According to HISS, the (11-20) surface of Cd2SnS2Se in P3m1 (9.9 Å film) has an electron affinity (EA) of 3.96 eV.
At the r2SCAN level, Bi substituting for Sb (9-fold site) in Pd2Sb in Cc (1 in 12) shows a unit-cell edge length a of 3.449 Å, a b-axis length of 17.63 Å, a lattice parameter c of 6.991 Å, a mean dopant–neighbour distance over the 9 closest atoms of 2.809 Å and a volumetric strain based on volume per atom of 0.738 %.
At the r2SCAN level, CsRb3Mg4P4 in I4mm shows a directionally averaged hole effective mass (harmonic mean) of 0.789 m₀ and an E_mix (ref. CsMgP and RbMgP, both P4/nmm) of 3.748 meV atom⁻¹.
According to rVV10, a 2D sheet of TaCoTe₂ (tantalum cobalt telluride) in P2₁/c, no. 14 (2-layer slab) has a theoretical band gap of 0.00 eV.
According to LDA, the (100) surface of BaCoRhGe₂ (barium cobalt rhodium germanide) in I-4m2, no. 119 (t_film = 4.1 Å) (remark: doubtful: it includes the strain energy of another functional's geometry) has a γ_surf of 1.48 J/m^2.
According to PBEsol, the neutral cobalt vacancy (next to 12 Co) in intermetallic TiCo₇ in Fm-3m, no. 225 (32-atom cell, Ti-rich growth conditions) has an E_f of 2.47 eV.
According to PET-OMAD-S (machine-learned potential), InGaAl4As6 in Cm has a volume per atom of 23.7 Å^3/atom.
According to SevenNet-l3i5 (machine-learned potential), PdAuSnSb (palladium gold tin antimonide) in P3m1, no. 156 (remark: without LO-TO splitting) has a highest phonon wavenumber at q = 0 (without LO–TO splitting) of 150 cm⁻¹.
At the r2SCAN level, the (100) surface of intermetallic Pt₂PdNi₆ in P4₂/mnm, no. 136 (t_film = 7.7 Å) shows a work function φ of 4.54 eV.
According to HISS, Mg₂SeTe in P3m1, no. 156 has a theoretical smallest valence-to-conduction band gap at the same k-point of 3.025 eV.
At the HSE12s level, WTiSi₂C₄ in P3m1, no. 156 shows a theoretical band gap of 0.00 eV.
According to r2SCAN+D3(BJ)-ATM, the (11-20) surface of intermetallic HfZrCu₆ in R-3, no. 148 (t_film = 11.1 Å) has an average DOS within approximately ±0.2 eV of the Fermi level of 0.452 states/eV per atom.